Computed values

Compound; Symmetry; System; Theory; Remark; Result
MnB₂TiO₆; R-3; -; MACE-MPA-0 (machine-learned potential); -; "shear modulus (Hill average) 67.79 GPa; Young's modulus (Hill average) 175.1 GPa; elastic constant C11 303.4 GPa; elastic constant C12 108.7 GPa; elastic constant C13 80.10 GPa; elastic constant C33 173.0 GPa"
Fe-Co-Pt-Ni compound Fe₆CoPt₂Ni; P4mm; (110)-oriented surface, 3.8 Å film; r²SCAN; -; "density of states within about 0.2 eV of the Fermi level 0.633 states/eV per atom; spin polarisation near the Fermi level -51.22 %; largest spin moment on one atom 3.435 μB"
β-Ge₃N₄; P6₃/m; Cu dopant on a Ge site, 1 in 18; r²SCAN+rVV10; -; "net spin moment of the cell 3 μB; largest spin moment on one atom 0.861 μB"
Cu3AgZn2Si2S8; C2; -; HSE; -; theoretical band gap 2.89 eV
Ir2Cu3; R-3m; (10-11) surface, 6.9 Å film; HISS; doubtful: it includes the strain energy of another functional's geometry; surface energy 2.27 J/m²
V-Pd-In compound VPd₆In; P4/mmm; Ti dopant on a vanadium site, 1 in 4; PBEsol+DMFT; -; "largest lasting moment of a d shell in the paramagnet 1.150 μB; largest instantaneous moment of a d shell 2.198 μB"
Y-Rh-Pd-Ga compound YRh₂PdGa₄; R-3m; (11-20)-oriented surface, 4.2 Å film; GGA-PBEsol; -; density of states within about 0.2 eV of the Fermi level 0.608 states/eV per atom
MoVSn2S8; P3m1; Br substituting for S (site 2 of 8), 1 in 32; rVV10; -; substitution energy -0.64 eV